First-principles data

formula  case  theory  remark  result
bare W(110)  reaction [C4H9S]* + W(CO)6 → [C4H9S]W(CO)5* + CO at a full inhibitor layer of butanethiol (bound by BuSH → C4H9S* + ½ H2; 6.1 per nm²), less one molecule per cell,, 1.48 nm² cell, gas at 10 Pa  transition-state theory on r2SCAN+rVV10  not checked against measurements; from a constrained structure, not a true saddle; the reference layer relaxed to a lower form; the top may be a constrained point on the way into the layer; with estimated vibrations  Arrhenius activation energy of the reaction from the adsorbed state (250 °C) 1.73 eV; log10 of the prefactor of the reaction from the adsorbed state in s⁻¹ (250 °C) 9.1; log10 of the rate constant of the reaction from the adsorbed state in s⁻¹ (250 °C) -7.5; log10 of the reaction probability per collision (250 °C) -19.8
amorphous HfO2 with 6.7 OH/nm²  reaction O-H* + HfCp(NMe2)3 → O-Hf(C5H5)(NMe2)2* + HNMe2 (HfCp(NMe2)3 = (cyclopentadienyl)tris(dimethylamido)hafnium) at a full inhibitor layer of acetic acid (bound by AcOH + OH* → C2H3O2* + H2O; 6.7 per nm²), less one molecule per cell,, 1.19 nm² supercell, gas pressure 10 Pa  transition-state theory on r2SCAN+rVV10  not checked against measurements; a surface atom is drawn up, over an unknown barrier; from a constrained structure, not a true saddle; one patch of a glass that a learned potential made; the inhibitors move aside, over an unknown barrier; the top may be a constrained point on the way into the layer; with estimated vibrations  Arrhenius activation energy of the reaction from the adsorbed state (250 °C) 2.00 eV; log10 of the rate constant of the reaction from the adsorbed state in s⁻¹ (250 °C) -11.2; log10 of the reaction probability per collision (250 °C) -23.9
methylated a-SiO2 (SiOCH model) with 2.8 Si-CH3 and 1.4 OH per nm²  reaction O-H* + Ru(tmm)(CO)3 → O-Ru(CO)3(tmm·H)* (Ru(tmm)(CO)3 = tricarbonyl(trimethylenemethane)ruthenium) at a full inhibitor layer of (tert-butyl)(dimethylamino)dimethylsilane (bound by SiMe2(tBu)(NMe2) + H* → SiC6H15* + C2H7N; 0.7 per nm²), 1.45 nm² supercell, gas pressure 10 Pa  transition-state theory on ωB97M-V//r2SCAN+rVV10  not checked against measurements; one patch of a glass that a learned potential made; the slab may have a lower form; with estimated vibrations  Arrhenius activation energy of the reaction from the adsorbed state (250 °C) 1.93 eV; log10 of the rate constant of the reaction from the adsorbed state in s⁻¹ (250 °C) -5.5; log10 of the reverse rate constant in s⁻¹ (250 °C) 2.1; log10 of the forward rate per site in s⁻¹, ignoring the reverse reaction (250 °C) -14.0
amorphous TiO2 with 4.1 OH per nm², carrying the product of O-H* + Mo(MeCp)(CO)2(NO) → O-Mo(CO)2(NO)* + MeCpH  reaction Mo(CO)2(NO)* + H2 → MoH(CO)2(NO)* + H* (with that H on an atom that held the fragment), 1.46 nm² supercell, gas pressure 10 Pa  transition-state theory on HSE06-D3(BJ)//r2SCAN+rVV10  not checked against measurements; one patch of a glass that a learned potential made; with estimated vibrations  Arrhenius activation energy of the reaction from the adsorbed state (250 °C) 0.95 eV; log10 of the rate constant of the reaction from the adsorbed state in s⁻¹ (250 °C) 5.0; log10 of the reverse rate constant in s⁻¹ (250 °C) 4.5; log10 of the forward rate per site in s⁻¹, ignoring the reverse reaction (250 °C) -3.6
Cu (111), bare  reaction [C5H7O2]* + Ru(PhEt)(Et-chd) → [C5H7O2]Ru(PhEt)* + Et-chd (Ru(PhEt)(Et-chd) = (1-ethyl-1,4-cyclohexadiene)(ethylbenzene)ruthenium) at a full inhibitor layer of acetylacetone (enol) (bound by Hacac → C5H7O2* + ½ H2; 2.7 per nm²), 1.48 nm² supercell, gas pressure 10 Pa  transition-state theory on optB88-vdW//r2SCAN+rVV10  not checked against measurements; from a constrained structure, not a true saddle; the true top may be higher; with estimated vibrations  Arrhenius activation energy of the reaction from the adsorbed state (250 °C) 1.53 eV; log10 of the rate constant of the reaction from the adsorbed state in s⁻¹ (250 °C) 1.1; log10 of the reaction probability per collision (250 °C) -9.8
Ru (0001), bare  reaction C7H18NSi* + H2O → SiMe3(NEt2) + OH* at a full inhibitor layer of (diethylamino)trimethylsilane (bound by SiMe3(NEt2) → SiC7H18N* + ½ H2; 1.9 per nm²), 1.57 nm² supercell, gas pressure 10 Pa  transition-state theory on optB88-vdW//r2SCAN+rVV10  r2SCAN+rVV10 missed its lab check on layers' densities and losses; includes a rearrangement of the surface  Arrhenius activation energy of the reaction from the adsorbed state (250 °C) 0.62 eV; log10 of the rate constant of the reaction from the adsorbed state in s⁻¹ (250 °C) 5.8
bare TiN(100)  reaction [C8H17O3P]H* + MoCl5 → [C8H17O3P]MoCl4* + HCl at a full inhibitor layer of octylphosphonic acid (bound by OctPO3H2 → PC8H18O3* + ½ H2; 5.0 per nm²), less one molecule per cell,, 1.78 nm² cell, gas at 10 Pa  transition-state theory on optB88-vdW//r2SCAN+rVV10  not checked against measurements; an unconfirmed saddle; each molecule is taken to wait as the bound ion; the adsorbed precursor is ionized, so this holds only at about one per cell; with estimated vibrations  Arrhenius activation energy of the reaction from the adsorbed state (400 °C) 1.68 eV; log10 of the rate constant of the reaction from the adsorbed state in s⁻¹ (400 °C) -1.8